DFT results

Within SCAN, Y3Au2Ag3 [P-62m] is found to have a calculated E_gap of 0.0 eV. Mo4Au3O12 [Im-3, cubic] (-1% (001) biaxial strain) was studied in PET-OMat-S (machine-learned potential), where its strain energy Es equals 1.994 meV per atom and its average in-plane normal stress (+ tensile, − compressive) equals -2.795 GPa. Within DFT (r2SCAN), Y4Co2Sn5 [C2/m, monoclinic] (+0.5% (010) biaxial strain) is found to have a d_max from Y to its first coordination shell of 3.948 Å and a lattice strain Δd/d0 of the (010) planes of -0.390 %. Within DFT (r2SCAN), TaCu3 [Pmmn, orthorhombic] is found to have an electronic density of states near the Fermi level (within about 0.4 eV) of 0.325 states/eV per atom. SnO2 (stannic oxide) [Fd-3m, cubic] was studied in hybrid DFT (HSE06), where its calculated E_gap equals 3.7 eV. When SnO2 (phase not stated) is measured, the band gap is 3.6 eV (bulk, approximate). Within WC, Nb2SiC [P63/mmc] (-1% biaxial strain in the (0001) plane) is found to have an electronic density of states near the Fermi level (within about 0.2 eV) of 0.362 states/eV per atom. Within hybrid DFT (HSE06), Ba4RhAg3 [R-3m, rhombohedral] is found to have a K0 of 25 GPa. Within PET-OMat-S (machine-learned potential), TiNiC2 [P4/nmm] is found to have an average volume per atom of 9 A^3/atom. Within optB86b-vdW, Bi2SbTe4 [Imma, orthorhombic] is found to have an electronic density of states near the Fermi level (within about 0.4 eV) of 0.385 states/eV per atom. RbFeGaF6 [P312, trigonal] (under +3.6% shear between [0001] and [1-100]) was studied in LDA+U, where its maximum spin magnetic moment on a single atom equals 3.783 μ_B. Within PET-OMat-S (machine-learned potential), Ba3Ge2Si2 [Immm, orthorhombic] is found to have an average volume per atom of 30 A^3/atom. Within PET-OMat-S (machine-learned potential), Nb7Mo [I4/mmm, tetragonal] is found to have an average volume per atom of 18 A^3/atom.